{"formula": "TaCoNi", "sg": "Imma, no. 74", "xc": "mBEEF", "DOS within ~0.4 eV of EF [states/eV per atom]": 1.019}
{"formula": "ZrRhNiCu", "sg": "Pmmm, no. 47", "case": "+4.5% [001] uniaxial strain", "xc": "HSE", "computed VBM–CBM gap [eV]": 0.0}
{"formula": "B6SbP5", "sg": "P31m, no. 157", "xc": "HSE", "computed VBM–CBM gap [eV]": 1.7}
{"formula": "Ta2WRh", "sg": "Fm-3m, no. 225", "xc": "HSE", "lowest q = 0 optical phonon frequency ν_opt (minus sign if imaginary) [cm-1]": 147.4}